DFT results

tetragonal Y₄TaN₅ (space group I4, no. 79) by Eliashberg theory (on r²SCAN's linear response, with PBEsol's spin-orbit correction) → Sommerfeld coefficient γ in r2SCAN, with any correction for spin-orbit coupling 7.92 mJ/(mol K²), superconducting temperature by anisotropic Eliashberg theory in r2SCAN, with any correction for spin-orbit coupling 2.6 K, electron-phonon coupling λ 0.522, superconducting temperature by isotropic Eliashberg theory in r2SCAN, with any correction for spin-orbit coupling 2.6 K, spread of the superconducting gap over the Fermi surface in r2SCAN, with any correction for spin-orbit coupling 35 %, London penetration depth without defects in r2SCAN, with any correction for spin-orbit coupling 52 nm
Sr2Ag5Al5 (space group Pmmm) by r²SCAN with the coupling to phonons → Sommerfeld coefficient γ in r2SCAN, with any correction for spin-orbit coupling 14.85 mJ/(mol K²)
tetragonal V₈Ru (space group I4/mmm, no. 139) by r²SCAN with the coupling to phonons → Sommerfeld coefficient γ in r2SCAN, with any correction for spin-orbit coupling 53.45 mJ/(mol K²)
tetragonal Zr₂Si (space group I4/mcm, no. 140) by r²SCAN with the coupling to phonons → Sommerfeld coefficient γ in r2SCAN, with any correction for spin-orbit coupling 3.84 mJ/(mol K²)
orthorhombic Sc₄BiS₂ (space group Cmcm, no. 63) by Eliashberg theory (on r²SCAN's linear response, with PBEsol's spin-orbit correction) → Sommerfeld coefficient γ in r2SCAN, with any correction for spin-orbit coupling 7.74 mJ/(mol K²), superconducting temperature by anisotropic Eliashberg theory in r2SCAN, with any correction for spin-orbit coupling 0.0 K, electron-phonon coupling λ 0.28, superconducting temperature by isotropic Eliashberg theory in r2SCAN, with any correction for spin-orbit coupling 0.0 K, product of λ and the phonons' mean square energy in r2SCAN, with any correction for spin-orbit coupling 127 meV², logarithmic mean energy of the phonons that couple in r2SCAN, with any correction for spin-orbit coupling 15.8 meV